Calculated properties

When Li3LuF6 (P-31c) is calculated with r2SCAN, the formation enthalpy is -3.52 eV per atom.
When Lu3InO6 (C2/m) is calculated with HSE06, the formation enthalpy is -3.10 eV per atom.
When corundum-type Co2O3 is calculated with r2SCAN+U+rVV10, the formation enthalpy is -1.18 eV per atom.
We ran r2SCAN+rVV10 on Ca4PNCl2 (R-3m) and found that its formation enthalpy is -1.85 eV per atom.
When La5Co3Te4 (R-3m) is calculated with r2SCAN, the formation enthalpy is -1.20 eV per atom.
When CaAlSi (P-6m2) is calculated with r2SCAN, the formation enthalpy is -0.44 eV per atom.
We ran r2SCAN+U on MnTiWO6 (P42nm) and found that its formation enthalpy is -2.55 eV per atom.
We ran r2SCAN+rVV10 on AgSbO3 (P-31c) and found that its formation enthalpy is -1.17 eV per atom.
We ran PBE on C15 HfV2 (Fd-3m) and found that its formation enthalpy is 0.04 eV per atom.
We ran r2SCAN on Pt2CdZn (P4/mmm) and found that its formation enthalpy is -0.46 eV per atom.
When BaCrO4 (I4_1/amd) is calculated with r2SCAN+U, the formation enthalpy is -2.46 eV per atom. Measurements on BaCrO4 (Pnma) find a formation enthalpy of -1446 kJ/mol (298 K).
We ran r2SCAN on Na6CdCl8 (Fm-3m) and found that its formation enthalpy is -1.96 eV per atom.